Within r2SCAN, the (010) surface of InAl3N4 (space group Cm) is found to have a surface energy γ of 2.0 J/m².
BaW2O6 (space group Cmcm) was studied in HSE06, where its magnetic moment per atom equals 0.1 μ_B/atom.
Co₂Sc₂O₃S₂ (space group Imm2) was studied in r2SCAN, where its mean atomic volume equals 14 Å³/atom.
Within r2SCAN, InV₂O₆ (space group C2/m) is found to have a ρ_calc of 5.05 g/cm3 and a crystal binding energy relative to isolated atoms of 5.56 eV/atom.